DFT results

Task: estimate the LAK result for Ta2BSe2 (R-3m, no. 166).
Answer: density of states within about 0.2 eV of the Fermi level 0.280 states/eV per atom

Q: What does WC give for CaBaN4 (C2, no. 5) ([001]–[010] shear strain: +1.5%)?
A: The density of states within about 0.2 eV of the Fermi level is 0.441 states/eV per atom.